DFT results

crystal; symmetry; theory; result; observed
rhombohedral K2CoIO6; #146; r2SCAN+rVV10; "density 4.38 g/cm³; cohesive energy 3.73 eV/atom"; -
stannite-type Cu2ZnSiTe4; -; r2SCAN+rVV10; "density 5.80 g/cm³; energy above competing phases 9 meV/atom; cohesive energy 3.30 eV/atom"; density = 5.77 g/cm³ (stannite, 300 K, X-ray)